PtSe2 (platinum diselenide), 2D slab, +1.5% biaxial strain in its plane by PBEsol → energy relative to the unstrained cell 4.676 meV/atom, mean in-plane stress, positive in tension 1.382 N/m
PtPdAu2 in P2/m, -1.5% uniaxial strain along [100] by PBEsol → energy relative to the unstrained cell 1.911 meV/atom, uniaxial stress, positive in tension -2.715 GPa
orthorhombic GaInAsSb in Pmm2, no. 25, +2.25% shear strain between [100] and [010] by PBE → energy relative to the unstrained cell 0.828 meV/atom, shear stress 0.396 GPa
Co4HfZrSi4 in C2/m, +2% biaxial strain in the (010) plane by MACE-MPA-0 (machine-learned potential) → energy relative to the unstrained cell 10.87 meV/atom, mean in-plane stress, positive in tension 6.113 GPa